{"compound": "amorphous InGaZnO4 of low density (5.24 g/cm³)", "system": "Zn atom (bonded to 4 O; 2.16 Å from the defect) at an O vacancy holding one H (charge -1; as H on metal; the missing O was bonded to 2 In and 1 Zn; nearest metals In at 1.6 Å, In at 1.8 Å, Zn at 2.2 Å, Zn at 2.6 Å and In at 3.4 Å)", "method": "r²SCAN", "remark": "not checked against measurements; a learned potential made the glass; metals trap two of the electrons, and in HSE06 such forms are almost never as stable as charge +1; without the cell's charged background, about 0.2 eV higher per unit of positive charge; with the core hole its sign may differ", "initial-state Zn 1s binding energy relative to the average for zinc in the defect-free film [eV]": -0.39, "initial-state Zn 1s core-level binding energy shift relative to the same atom in the defect-free structure [eV]": -0.48}